Within HSE06, LuBiO4 (space group P2/c) is found to have a computed band gap of 2.03 eV. Within PET-OMat-S (machine-learned potential), HfRhNiCu (space group Pmmm) is found to have a V/N of 14.1 A^3/atom. lanthanum monogermanide (LaGe) (space group Pnma) (lattice fixed to that of LaSi) was studied in PBEsol, where its density of states within about 0.2 eV of the Fermi energy equals 0.828 states/eV per atom. Within rev-vdW-DF2, NiAuSn (space group I4/mmm) is found to have a density of states within about 0.2 eV of the Fermi energy of 0.664 states/eV per atom. Within HSE06, Ti3Ni2Ga (space group P4/mmm) is found to have a computed band gap of 0.00 eV. ordered Mg0.25Hg0.5Zn0.25S (space group P3m1) was studied in PBEsol, where its elastic stiffness coefficient c13 equals 45.18 GPa, its elastic stiffness coefficient c33 equals 106.5 GPa, its elastic stiffness coefficient c44 equals 16.06 GPa, its ν (Hill average) equals 0.364, its aggregate compressional wave velocity V_P equals 3.945 km/s and its polycrystalline transverse sound velocity equals 1.824 km/s. Sc4Al3N7 (space group R3m) was studied in HSE06, where its computed lowest direct bandgap equals 2.552 eV and its directionally averaged hole effective mass (harmonic mean) equals 0.448 mₑ. Within r²SCAN+D4, HgO (space group P3221) is found to have a computed band gap of 1.67 eV. When HgO (Pnma) is measured, the band gap is 2.2 eV. In3Ga3S3Te2Se (space group P31m) was studied in rVV10, where its conduction-band effective mass equals 0.79 mₑ. Within PBEsol, Cr2Fe (space group Cmcm) is found to have a mass density of 8.066 g/cc, a mean nearest-neighbour distance of 2.355 angstrom, a lattice constant a of 2.829 angstrom, a unit-cell edge length b of 11.67 angstrom, a unit-cell edge length c of 3.986 angstrom and a first-shell ⟨d⟩ at the Cr site of 2.566 angstrom. Within PBEsol, ordered Mg0.125Cd0.875S0.125Se0.875 (space group P3m1) is found to have an elastic stiffness coefficient c13 of 37.84 GPa, an elastic stiffness coefficient c33 of 81.91 GPa, an elastic stiffness coefficient c44 of 13.03 GPa, a ν (Hill average) of 0.368, an aggregate compressional wave velocity V_P of 3.700 km/s and a polycrystalline transverse sound velocity of 1.691 km/s. fluorite-type PtSn2 (biaxially strained by +2.4% in the (110) plane) was studied in SCAN, where its density of states within about 0.2 eV of the Fermi energy equals 0.324 states/eV per atom and its mean Fermi velocity ⟨v_F⟩ equals 8.645 10⁵ m/s. Within r²SCAN+D3(BJ), InTe (space group Cm) is found to have a lattice constant a of 7.481 angstrom, a unit-cell edge length b of 4.319 angstrom, a unit-cell edge length c of 9.241 angstrom, a mass density of 5.601 g/cc, a mean nearest-neighbour distance of 2.813 angstrom and an average distance d_avg from Te to the 3 nearest atoms of 2.846 angstrom. In the lab, InTe (tetragonal, I4/mcm) shows a density of 6.29 g/cm³. Within r2SCAN, ordered Zr1.5Ti0.5N2O (space group Cm) (remark: doubtful: the cell and its end members may not have kept one structure) is found to have a ΔH_mix relative to Ti2N2O (C2/m) and Zr2N2O (C2/m) of 0.549 meV atom⁻¹. Na2ThBr6 (space group P-31m) was studied in BEEF-vdW, where its V/N equals 36.4 A^3/atom. SrPbHf2O6 (space group Imm2) was studied in PBEsol, where its computed band gap equals 3.41 eV.